Computed values

crystal; system; theory; total iron spin population [electrons]; total silicon spin population [electrons]
Si-I; interstitial Fe atom, q = 0, S = 1, ~Td; r2SCAN on HSE06 geometries; 2.11; -0.11